| Formula | Symmetry | System | Functional | Remark | Most positive stable charge state [e] | Lowest thermodynamically stable charge state [e] |
|---|---|---|---|---|---|---|
| Al4Sb3As | No. 215 | tin substitutional on aluminum, atomically ordered alloy | r²SCAN+rVV10 with HSE06 band edges | a further charge may be stable; this method missed its lab check | 1 | 0.00 |